* LiGe₂₆Te₂₇ (space group Fm-3m): HSEsol volume per atom 26 Å³ per atom